compound; case; theory; remark; result
amorphous multicomponent oxide with In, Ga and Zn cations in a mole ratio of 1:2:1; "O atom (of a hydroxyl; neighbours Ga at 2.09 Å (which has 5 O), In at 2.13 Å (6 O), In at 2.48 Å (5 O); H at 0.964 Å; 0.96 Å from the defect) at interstitial H (charge -1; as a hydroxyl; nearest metals Ga at 2.3 Å, Ga at 2.4 Å, In at 2.5 Å, Ga at 2.6 Å and In at 2.9 Å)"; r2SCAN meta-GGA; "such values missed their lab check; a learned potential made the glass; metals trap two of the electrons, and in HSE06 such forms are almost never as stable as charge +1; includes a lasting rearrangement of the glass"; "¹⁷O quadrupolar coupling constant C_Q -5.62 MHz; quadrupolar asymmetry 0.76"
glassy Ga2O3; "O atom (bonded to 3 Ga; 3.62 Å from the defect) at an O vacancy holding one H (charge -1; as H on metal; the missing O was bonded to 3 Ga; nearest metals Ga at 1.7 Å, Ga at 1.9 Å, Ga at 2.1 Å, Ga at 3.1 Å and Ga at 3.3 Å)"; r2SCAN meta-GGA; "not checked against measurements; a learned potential made the glass; metals trap two of the electrons; includes a lasting rearrangement of the glass; without the cell's charged background, about 0.2 eV higher per unit of positive charge; with the core hole its sign may differ"; "O 1s XPS binding energy shift (initial-state approximation) referenced to the mean of all O sites in the defect-free film 0.44 eV; change in the atom's initial-state O 1s binding energy on introducing the defect 0.27 eV"
the aqueous cleavage of the Si-C bond of SiF3-CH=CH2 (a cluster model of a low-k film, as made or after a plasma) by acid hydrolysis with H3O⁺; 3 further explicit waters, etchant at 1 mol/L, associative path; ωB97M-V/SMD//B3LYP-D4; "this method missed its lab check; the change with temperature is unreliable; probably too high, as the hydronium must stay beside the bond"; "overall free-energy barrier ΔG‡ (80 °C, largest climb from the reactants or any earlier minimum) 160.3 kJ/mol; log10 of the Eyring rate constant per bond (s⁻¹) at 80 °C and 1 M etchant -10.9; overall free-energy barrier ΔG‡ (160 °C, largest climb from the reactants or any earlier minimum) 177.6 kJ/mol; log10 of the Eyring rate constant per bond (s⁻¹) at 160 °C and 1 M etchant -8.5"
amorphous In-Ga-Zn oxide (In:Ga:Zn = 3:2:1); "O atom (bonded to 3 In; 2.94 Å from the defect) at an O vacancy (charge +2; the missing O was bonded to 4 In; nearest metals In at 2.4 Å, In at 2.4 Å, In at 2.6 Å, In at 2.7 Å and Ga at 3.3 Å)"; r2SCAN meta-GGA; "such values missed their lab check; a learned potential made the glass; includes a lasting rearrangement of the glass"; "¹⁷O quadrupolar coupling constant C_Q 5.51 MHz; quadrupolar asymmetry 0.13"